Calculated properties

* Σ5(310) grain boundary in molybdenum with carbon replacing the host atom at the small-volume site: PET-MAD (a learned potential) segregation energy per defect -2.12 eV, excess volume 0.386 Å
* Σ11(113) copper grain boundary containing interstitial carbon at position 1 in a 2-fold supercell: r²SCAN segregation energy per defect -0.86 eV, boundary energy -0.3 J/m², excess volume 0.309 Å, specific resistance 0.536 fΩ m²
* Σ7(123) tungsten grain boundary containing an interstitial boron impurity at site 2: r²SCAN segregation energy per defect -3.48 eV, boundary energy -0.43 J/m², excess volume 0.503 Å
* Mo Σ3(111) GB + V_Mo (tight site, 2× cell): r²SCAN segregation energy per defect -1.76 eV, boundary energy 2.65 J/m², excess volume 0.300 Å, specific resistance 0.828 fΩ m²
* a Σ3(111) grain boundary in W with H in hole 1: HSE06 (our DFT code, on a learned potential's structure, coarse mesh) segregation energy per defect -1.01 eV, boundary energy 2.01 J/m²
* a Σ5(310) grain boundary in Mo with B for its tight atom: r²SCAN segregation energy per defect -3.84 eV, excess volume 0.470 Å
* a Σ9(114) grain boundary in Rh with Si in hole 2 and B in hole 3 and B for its tight atom: r²SCAN segregation energy per defect -0.18 eV, boundary energy 1.04 J/m², excess volume 1.03 Å, specific resistance 0.778 fΩ m²
* a Σ5(310) grain boundary in Mo with S for its roomy atom: LDA (Quantum ESPRESSO, on a learned potential's structure, mesh ang: 32) segregation energy per defect -2.15 eV, boundary energy -0.42 J/m²